PBE+D3(BJ) gives GaVS2Se2 (Pm) a unit-cell parameter a of 5.686 Å, a lattice parameter b of 3.304 Å, a cell parameter along the c axis of 6.225 Å, a ρ of 4.868 g/cm^3, an average nearest-neighbor distance ⟨dNN⟩ of 2.392 Å and an angle between the a and c axes of the conventional cell of 90.84 degrees.